wurtzite AlN (P63mc), B on Al's site next to Y on Al's site, charge -1, Cs symmetry, local vibrational mode: the 3rd highest of 3, mostly of atoms other than the defect's B, in a phonon gap | PBEsol at r²SCAN's lattice (remark: its lab check passed, but had no case like this) | ω_harm 589 cm⁻¹
reaction Ti(CH3)Cl3* → TiCl3* + CH3* on Al-terminated γ-TiAl(110) precovered with 6.6 C2H5 per nm², slab area 1.37 × 10⁻¹⁴ cm² per cell | r²SCAN+rVV10//rev-vdW-DF2 (remark: the same calculation in rev-vdW-DF2 missed its lab check on clean surfaces' barriers; the barrier may be far too high, as the path may not begin at the reactant's lowest pose; the surface itself rearranges; the energy of spin polarization is rev-vdW-DF2's; the layer rearranges into a higher form than its reference, and a lower one may exist; may include a further rebuilding of the surface; the slab's lower magnetic state isn't used) | apparent activation energy relative to the gas-phase reactant 2.43 eV
aluminum-doped Hf0.5Zr0.5O2 in the polar Pca2_1 phase, Al on 6.25% of cation sites with compensating V_O on 1.56% of O sites, on a (001) polar-phase template at +1% epitaxial strain, in its own energetically favored orientation, one Hf15Zr15Al2O63 quasirandom configuration | HSE06 on r²SCAN+rVV10 geometries (remark: not checked against measurements) | total energy difference with respect to the Pca2_1 ferroelectric film -4.1 meV per formula unit
the gas-phase protolysis AlH2F + H2 → AlH3 + HF | collision-limit rate theory on CCSD(T)//ωB97X-D3(BJ) (remark: the same calculation in ωB97M-V missed its lab check on rates; no saddle was found, and the real rate may be far lower) | log10 of an upper limit on the rate constant (cm³ molecule⁻¹ s⁻¹) at 100 °C in the high-pressure limit -33.7 | log10 of an upper limit on the rate constant (cm³ molecule⁻¹ s⁻¹) at 200 °C in the high-pressure limit -28.4 | log10 of an upper limit on the rate constant (cm³ molecule⁻¹ s⁻¹) at 300 °C in the high-pressure limit -24.9 | log10 of an upper limit on the rate constant (cm³ molecule⁻¹ s⁻¹) at 400 °C in the high-pressure limit -22.5